Computed values

WC run on BeZnPb2As4 in I-42m finished: N(E) within ~0.2 eV of EF = 0.079 states/eV per atom
rMS-RPBEl run on SrCdSn in P63mc finished: average volume per atom = 30.0 Å³/atom